| formula | space group | case | observed | method | remark | result |
|---|---|---|---|---|---|---|
| ZrTiPt2Si2 | P-4m2, #115 | Ga_Si center (site 2 of 2), 1 in every 8 substituted | - | PBEsol | doubtful: the moment doesn't fit the electron count, so bands are partly filled on this k-mesh | calculated largest gap near EF 0.913 eV; calculated energy separation between the highest filled and lowest empty states 0.000 eV |
| M-type GdTaO4 | C2/c | Hf substituting for Gd, 1 in 4 | - | HSE06 | - | calculated largest gap near EF 4.463 eV; calculated energy separation between the highest filled and lowest empty states 0.544 eV; total spin magnetic moment of the cell 20 μB; largest atomic spin magnetic moment 6.933 μB |
| LiCl2 | P-1, #2 | neutral Cl_Li center, supercell of 24 atoms | - | HSE06 | - | calculated largest gap near EF 3.188 eV; calculated energy separation between the highest filled and lowest empty states 3.188 eV |
| B1 SrO | - | Si_O center, 1 in every 16 substituted | undoped SrO (Fm-3m): band gap 5.8 eV | DD-r2SCANH | doubtful | calculated largest gap near EF 1.766 eV |
| Be3ZnS2Se2 | Cmm2, #35 | neutral Zn_i center, supercell of 32 atoms | - | DD-r2SCANH | - | calculated largest gap near EF 2.449 eV; calculated energy separation between the highest filled and lowest empty states 2.449 eV |
| TiSn4S5Se5 | P3m1 | - | - | HISS | - | calculated largest gap near EF 1.190 eV; calculated energy separation between the highest filled and lowest empty states 1.190 eV |
| Ti3Ni4As4 | I-42m, #121 | Ge_As center (site 2 of 2), 1 in every 12 substituted | - | r²SCAN | - | calculated largest gap near EF 0.805 eV; calculated energy separation between the highest filled and lowest empty states 0.000 eV |
| NiAs-type MgTe | - | Sn_Mg center, 1 in every 24 substituted | undoped MgTe (phase not stated): band gap 3.5 eV (approximate) | LDA | - | calculated largest gap near EF 0.825 eV; calculated energy separation between the highest filled and lowest empty states 0.825 eV |